Computed values

At the ωB97X-D3(BJ) level, gaseous InCp3 (name: tris(cyclopentadienyl)indium) shows a shortest In-C distance (center to ligand) of 2.215 Å, a longest In-C distance (center to ligand) of 3.319 Å, a smallest Cp-In-Cp angle of 119 degrees and a largest Cp-In-Cp angle of 121 degrees.